w-GaN:(Be,O) with Be substituting 2.08% of cations and O substituting 2.08% of anions, zero stress, one Ga47BeN47O special quasirandom structure (SQS)
functional: HSE06
remark: not checked against measurements
lattice constant a: 3.180 Å
lattice constant c: 5.164 Å

intermediate in the aqueous oxidation of the Si-H bond of SiH(GeH3)F-H (a cluster model of SiGe) by HO2⁻, 3 further explicit waters, etchant at 1 mol/L, multistep oxidation; at this point: adduct
functional: ωB97M-V/SMD//B3LYP-D4
Si-H Wiberg bond order (bond to the leaving group): 0.89
intrinsic atomic orbital charge on the central Si: 0.98 e
intrinsic atomic orbital charge on the leaving H: -0.21 e
Si-O Wiberg bond order (new bond): 0.47

freestanding HfO2 membrane with (001) faces and 2 cation layers, derived from the polar oIII polymorph (Pca2_1), polar axis [001], (1×2) surface cell of 52 Å², 1 O²⁻ per cell transferred from the P− to the P+ surface, signs refer to the as-cut polarization
functional: r²SCAN on r²SCAN+rVV10 geometries
remark: not checked against measurements
energy of the crystal that it was cut from relative to the bulk monoclinic (P21/c) phase: 61.7 meV per cation

Nb5Ge3B (#193), relaxed using the r2SCAN functional
functional: r2SCAN
product ρλ of resistivity and mean free path (constant mean free path, along a): 18.0 ×10⁻¹⁶ Ω m²
product ρλ of resistivity and mean free path (constant mean free path, along c): 13.2 ×10⁻¹⁶ Ω m²
product ρλ of resistivity and mean free path (constant mean free path, from the conductivity's mean over directions): 16.0 ×10⁻¹⁶ Ω m²

4-layer stack of H-MoTe2 in AbA BcB AbA BcB stacking, anion positions in capital letters, lowest atomic plane first
functional: r²SCAN+rVV10
spacing between the facing atomic planes of layers 1 and 2 (from the bottom): 3.569 Å
spacing between the facing atomic planes of layers 2 and 3 (from the bottom): 3.565 Å
spacing between the facing atomic planes of layers 3 and 4 (from the bottom): 3.570 Å

iridium (Ir) (#225), tensile loading in the [110] direction, uniaxial stress state
functional: r2SCAN
remark: past the first instability in r2SCAN
distance between the Ir-Ir neighbours that the load stretches most (at 8.8% tensile strain): 2.956 Å
distance between the Ir-Ir neighbours that the load stretches most (at 10% tensile strain): 2.990 Å
distance between the Ir-Ir neighbours that the load stretches most (at 11.2% tensile strain): 3.023 Å
distance between the Ir-Ir neighbours that the load stretches most (at 12.5% tensile strain): 3.057 Å

gas-phase ion-pair formation e⁻ + SiH3(OMe) → SiH2(OMe)⁺ + H⁻ + e⁻
functional: r²SCAN-D4//ωB97X-D3(BJ)
remark: not checked against measurements
thermochemical threshold energy at 0 K: 10.22 eV

V_O with added F near the a-Al2O3/a-InGaZnO4 interface, within non-crystalline Al2O3, 5.1 Å from interface no. 2
functional: r2SCAN
remark: one site in one model; includes a wider rearrangement of the stack; a lower structure may be missing; not checked against measurements
passivation reaction energy (negative if exothermic) exchanging atoms with F2 molecules (Fermi level at mid-gap of amorphous InGaZnO4): -2.77 eV
passivation reaction energy (negative if exothermic) from HF, releasing 1/2 H2 (Fermi level at mid-gap of amorphous InGaZnO4): 0.05 eV

conversion of adsorbed C2H4 and adsorbed oxygen into adsorbed CH2CH and adsorbed OH on Pt(111)
functional: harmonic transition-state theory on r²SCAN+rVV10//rev-vdW-DF2
remark: the same calculation in rev-vdW-DF2 missed its lab check on barriers
log10 of the forward rate constant in s⁻¹ (200 °C, per site at unit coverages): -1.6
log10 of the forward rate constant in s⁻¹ (300 °C, per site at unit coverages): 1.0
log10 of the forward rate constant in s⁻¹ (400 °C, per site at unit coverages): 2.7
log10 of the backward rate constant in s⁻¹ (300 °C, per site at unit coverages): 1.4

methylated amorphous SiO2 with 2.8 Si-CH3/nm² and 1.4 OH/nm² (model of SiOCH), reaction Mo(CO)6 → Mo(CO)5* + CO, A = 1.45 nm² per cell
functional: ωB97M-V//r²SCAN+rVV10
remark: r2SCAN+rVV10 missed its lab check on barriers; one patch of a glass that a learned potential made; the slab may have a lower form
activation barrier (from the adsorbed state): 1.26 eV
transition-state energy (relative to the separated reactants): 0.63 eV

amorphous In-Ga-O with In:Ga = 1:1, In atom (bonded to 5 O at 2.08 to 2.17 Å), melt-quench model no. 4, without defects
functional: LAK on r²SCAN geometries
remark: such values missed their lab check, which had only other elements; a learned potential made the glass
quadrupole coupling C_Q of ¹¹⁵In: 234 MHz

Hf0.5Zr0.5O2 in the tetragonal P42/nmc phase, ε_xx = ε_yy = -1% referred to the polar phase's (001) plane, this phase's own lowest-energy orientation, one SQS realization, Hf16Zr16O64
functional: r2SCAN
remark: not checked against measurements
mean optical permittivity: 4.91

Y-for-Zr substitution in a monoclinic ZrO2(010) stack with TiN(001) electrodes on both sides and 5.5 extra O per nm², distance 2.9 Å to the electrode's outermost atomic plane, interface 1, bonds to 7 O, 9.2×10¹³ cm⁻²
functional: r2SCAN
remark: one site in one model; not checked against measurements
formation energy at the electrode's Fermi level (against hcp Y and hcp Zr): -0.18 eV

amorphous In-Ga-Zn-O (In:Ga:Zn = 1:2:1), In atom (bonded to 5 O; to 4 O without the defect; 3.95 Å from the defect) at an O vacancy (charge 0; the missing O was bonded to 2 Ga and 1 Zn; nearest metals Zn at 1.6 Å, Ga at 1.6 Å, Ga at 1.6 Å, Ga at 3.1 Å and Ga at 3.3 Å)
functional: HSE06 on r²SCAN geometries
remark: such values missed their lab check, which had only other elements; a learned potential made the glass
quadrupole coupling C_Q of ¹¹⁵In: -395 MHz

Rh(CH2CHCH)/RhAl(110) with mixed Al/Rh termination
functional: r²SCAN+rVV10//rev-vdW-DF2
remark: the same calculation in rev-vdW-DF2 missed its lab check
formation energy (against Rh(s), CH4(g) and H2(g)): 3.86 eV

anatase TiO2 (I41/amd), Mg on Ti's site next to N on O's site, in its lowest form at each charge
functional: r2SCAN
remark: the supercell may bias an open shell's anisotropy; not checked against measurements
lowest principal value of the elastic dipole (positive if it expands the crystal) (charge 0): 11.2 eV
middle principal value of the elastic dipole (positive if it expands the crystal) (charge 0): 12.6 eV
highest principal value of the elastic dipole (positive if it expands the crystal) (charge 0): 21.1 eV